Calculated properties

| compound | theory | remark | highest occupied level relative to the bulk valence band maximum [eV] | lowest empty level relative to the bulk conduction band minimum [eV] |
|---|---|---|---|---|
| Σ5 (110)/(7-10)[001] asymmetric tilt grain boundary in diamond-cubic Si | DFT-PBEsol | from thin grains and few k-points, so it can be tenths of an eV off | -0.06 | 0.12 |
| the Σ51 (117)[1-10] symmetric tilt grain boundary in diamond-cubic C | DFT-PBEsol | from thin grains and few k-points, so it can be tenths of an eV off; a lower structure may exist; the cell has a built-in field | -0.36 | -0.64 |
| the Σ3 (112)[1-10] symmetric tilt grain boundary in diamond-cubic Ge | DFT-r2SCAN | from thin grains and few k-points, so it can be tenths of an eV off | -0.30 | 0.08 |
| the (100) twin boundary in β-Ga2O3 | DFT-r2SCAN | from thin grains and few k-points, so it can be tenths of an eV off | -0.02 | 0.01 |
| Σ99 (557)[1-10] symmetric tilt grain boundary in rock-salt MgO | DFT-r2SCAN | from thin grains and few k-points, so it can be tenths of an eV off; the two grains' band edges are offset, which narrows the gap | 0.41 | -0.92 |